DFT results

orthorhombic RbTl$_2$MgF$_5$ in #71
functional: HSE
calculated smallest valence-to-conduction band separation at the same k-point: 4.69 eV
calculated E$_{gap}$ with SO coupling: 4.44 eV
calculated minimum direct band gap with spin-orbit coupling: 4.54 eV